Computed values

AlCTaTi (space group #164), biaxial ε_∥ = -1.5%, (0001) plane | PBEsol | strain normal to the (0001) plane 0.891 %
Mg3CdO4 (space group Pm-3m), +2% biaxial strain in the (001) plane | GLLB-SC | mean electron effective mass 0.31 electron masses
VRu2NiSi2 (space group Pmc21) | SevenNet-0 (machine-learned potential) | shear modulus (Hill average) 43.31 GPa | Young's modulus (Hill average) 121.0 GPa | Poisson's ratio (Hill average) 0.397 | longitudinal speed of sound in a polycrystal 5.628 km/s | transverse speed of sound in a polycrystal 2.329 km/s | elastic Debye temperature 335.8 K
HfNbO8Zr2 (space group #115), P = 8 GPa | PBE (remark: doubtful) | density of states within about 0.4 eV of the Fermi level 0.251 states/eV per atom
CrCsP2Se7 (space group #5), P = 0.5 GPa | PET-OMat-S (machine-learned potential) | volume 30.4 Å³ per atom
Ge2Ni3Pt5Si6 (space group #6), +1.5% uniaxial strain parallel to [100] | PBE | volume 14.7 Å³ per atom
SSe7Zr4, isolated sheet, isotropic in-plane strain of +3% | PBE | computed smallest direct gap 0.888 eV
Heusler GeMnRu2 | PBE | net magnetic moment 0.76 μB per atom
Al4C2Ge (space group R3m), at 4 GPa | LDA | volume 13.3 Å³ per atom
Ta3W3N4 (space group P4mm), +2.25% uniaxial strain along [001] | PBEsol | density of states within about 0.2 eV of the Fermi level 0.269 states/eV per atom | uniaxial stress, positive in tension 9.793 GPa
C2N2Nb3Ta (space group #25), biaxial ε_∥ = -2.25%, (100) plane | PBE | longest distance from C to its first shell of neighbours 2.214 Å | strain normal to the (100) plane 1.573 %
HfO8Ta3 (space group #123) | r2SCAN | volume 10.4 Å³ per atom
Ga4S3Se (space group #156) | PET-MAD-S 1.6+D3(BJ) (machine-learned potential) | formation energy -0.80 eV per atom
BMg6Si2 (space group #189) | PBE | formation energy 0.04 eV per atom
VS2 (vanadium disulfide), isolated sheet, isotropic in-plane strain of +1.6% | LDA | density of states within about 0.2 eV of the Fermi level 0.774 states/eV per atom | energy relative to the unstrained cell 5.001 meV/atom | mean in-plane stress, positive in tension 1.791 N/m
N3Ta2V (space group #155) | PBEsol (remark: doubtful) | density of states within about 0.2 eV of the Fermi level 0.062 states/eV per atom
Os2BSb (space group P21) | LDA | density of states within about 0.2 eV of the Fermi level 0.722 states/eV per atom
InGaAsBi (space group Pmm2), -1.2% biaxial strain in the (100) plane | PBE | longest distance from As to its first shell of neighbours 2.689 Å | strain normal to the (100) plane 0.971 %
HfZrTiSe6, sheet, +0.75% biaxial strain in its plane | WC (remark: doubtful: the gap is so narrow that the bands may be crossed or inverted) | computed band gap 0.12 eV
cuprite-type silver oxide, biaxial ε_∥ = -1.6%, (001) plane | PBE | density 6.906 g/cm³ | mean distance to the nearest neighbour 2.085 Å | shortest distance from Ag to its first shell of neighbours 2.085 Å | longest distance from Ag to its first shell of neighbours 2.085 Å | strain normal to the (001) plane 3.006 % [measured: unstrained Ag2O (cubic, Pn-3m): density = 7.22 g/cm³ (298 K)]
GaInO3 (space group #146) | PBEsol | density 6.481 g/cm³ | mean distance to the nearest neighbour 2.006 Å | lattice constant a 5.229 Å | lattice constant c 15.10 Å | mean distance from the Ga site to its 6 nearest neighbours 2.023 Å
Sb3Al4P4As3 (space group R3m) | PBE | density 3.979 g/cm³ | mean distance to the nearest neighbour 2.482 Å | lattice constant a 3.932 Å | lattice constant c 76.86 Å | mean distance from the Sb site to its 4 nearest neighbours 2.877 Å
AlAs2B3N2 (space group #25), P = 4 GPa | LDA | volume 12.1 Å³ per atom
LaTaO4 (lanthanum tantalate) (space group #13), +0.5% uniaxial strain parallel to [001] | PET-OMat-S (machine-learned potential) | energy relative to the unstrained cell 0.175 meV/atom | uniaxial stress, positive in tension 0.831 GPa